Calculated properties

Calculations on Al2NP in Pmn21 (under biaxial strain of -1% in the (001) plane) with DFT (PBEsol) yield a strain energy E_s of 2.722 meV/atom and an average in-plane stress (tensile positive) of -2.976 GPa.
Calculations on HfSnSe2Te2 in C2/m with rVV10 yield a DOS within ~0.2 eV of E_F of 0.464 states/eV per atom, an arithmetic mean of the Voigt and Reuss shear moduli of 14.86 GPa, a Young's modulus E in the Hill approximation of 39.17 GPa, a VRH Poisson's ratio of 0.318, an aggregate compressional wave velocity V_P of 2.914 km s⁻¹ and a transverse elastic wave velocity in the polycrystal of 1.505 km s⁻¹.
With DFT (r2SCAN), we obtain for Rb2AuBr in P4/mmm a mean atomic volume of 35 A^3/atom.
Calculations on ZrAuIn in F-43m with TPSSh yield a calculated bandgap energy of 0.7 eV.